Computed values

crystal & space group & case & method & mean relative phonon linewidth at room temperature (BTE, r2SCAN+U, one element's mass changed) [%] & off-diagonal fraction of the phonon thermal conductivity at room temperature in an r2SCAN+U BTE calculation with the mass of one atomic species changed [%] & relative contribution of four-phonon processes to the scattering of heat-carrying modes at room temperature, from the r²SCAN+U Boltzmann transport equation with the atomic mass of one element modified [%] & phonon mean free path at 50% cumulative lattice thermal conductivity at room temperature (BTE, r2SCAN+U, one element's mass changed) [nm] \\
\hline
Ag$_2$CuRuO$_4$ & P2/m & temperature: 300, mass of: Ru, mass: 54.9 & Boltzmann equation in r²SCAN+U, with Ru's mass set to 54.9 & 3.00 & 5.00 & 16.0 & 11.1 \\
AlMoO$_3$ & P2$_1$/m & temperature: 300, mass of: Mo, mass: 27.0 & Boltzmann equation in r²SCAN+U, with Mo's mass set to 27 & 0.71 & 0.87 & 4.0 & 87.5 \\
MgFeGe$_2$O$_6$ & C2/c & temperature: 300, mass of: Fe, mass: 180.0 & Boltzmann equation in r²SCAN+U, with Fe's mass set to 180 & 1.37 & 4.49 & 5.9 & 87.7 \\
K2NiO2 & I4/mmm & temperature: 300, grain: 20, mass of: O, mass: 39.0 & Boltzmann equation in r²SCAN+U, with O's mass set to 39 & 3.03 & 5.64 & 23.0 & 10.6 \\
Na$_2$Ni$_3$O$_5$ & P-1 & temperature: 300, mass of: Na, mass: 7.0 & Boltzmann equation in r²SCAN+U, with Na's mass set to 7 & 1.17 & 5.58 & 4.2 & 34.0 \\
Cu$_3$CdO$_4$ & Pm-3n & temperature: 300, mass of: Cd, mass: 40.1 & Boltzmann equation in r²SCAN+U, with Cd's mass set to 40.1 & 2.70 & 9.00 & 7.0 & 33.0 \\
Mg$_2$MnF$_6$ & P4$_2$/mnm & temperature: 300, mass of: Mn, mass: 24.3 & Boltzmann equation in r²SCAN+U, with Mn's mass set to 24.3 & 1.76 & 8.58 & 10.0 & 14.1 \\
MnFeGaO$_4$ & Imma & temperature: 300, mass of: Ga, mass: 180.9 & Boltzmann equation in r²SCAN+U, with Ga's mass set to 180.9 & 2.08 & 3.23 & 4.1 & 125.4 \\
WMoO4 & Cmmm & temperature: 300, mass of: Mo, mass: 183.8 & Boltzmann equation in r²SCAN+U, with Mo's mass set to 183.8 & 0.89 & 0.48 & 3.5 & 81.0 \\
barium nickel fluoride & Cmc2$_1$ & temperature: 300, grain: 20, mass of: Ba, mass: 19.0 & Boltzmann equation in r²SCAN+U, with Ba's mass set to 19 & 6.41 & 25.53 & 19.0 & 17.0 \\